First-principles data

B₄Mg₃Mn₅O₁₆ (P1, triclinic) / r2SCAN+U / VB effective density of states at 300 K 2e+20 cm^-3 / ΔE to next VB (same spin) 0.16 eV / energy spacing ΔE between the α- and β-spin valence-band tops 0.73 eV
F₆NbSn (C2/m, monoclinic) / r2SCAN / VB effective density of states at 300 K 1.4e+20 cm^-3 / energy spacing ΔE between the α- and β-spin valence-band tops 2.82 eV
Na₂MnU₂(C₂O₄)₆·4H₂O (P1̄, triclinic) / r2SCAN+U / VB effective density of states at 300 K 5.7e+20 cm^-3 / ΔE to next VB (same spin) 0.14 eV / energy spacing ΔE between the α- and β-spin valence-band tops 1.35 eV
KNa2NpI6 (R3) / r2SCAN+rVV10 / VB effective density of states at 300 K 2.7e+20 cm^-3 / ΔE to next VB (same spin) 0.08 eV / energy spacing ΔE between the α- and β-spin valence-band tops 1.25 eV
HgI₆MgU (P312, trigonal) / r2SCAN+rVV10 / VB effective density of states at 300 K 8.3e+18 cm^-3 / ΔE to next VB (same spin) 0.55 eV / energy spacing ΔE between the α- and β-spin valence-band tops 0.18 eV
Co₄O₈Te (P1̄, triclinic) / r2SCAN+U / VB effective density of states at 300 K 1e+20 cm^-3 / ΔE to next VB (same spin) 0.09 eV / energy spacing ΔE between the α- and β-spin valence-band tops 0.02 eV
HgI₆K₂U (R3, rhombohedral) / r2SCAN+U / VB effective density of states at 300 K 2e+19 cm^-3 / ΔE to next VB (same spin) 0.57 eV / energy spacing ΔE between the α- and β-spin valence-band tops 0.21 eV
K₄O₁₂Pu₃Zn (Im3̄m, cubic) / r2SCAN / VB effective density of states at 300 K 3.1e+19 cm^-3 / ΔE to next VB (same spin) 0.28 eV / energy spacing ΔE between the α- and β-spin valence-band tops 1.19 eV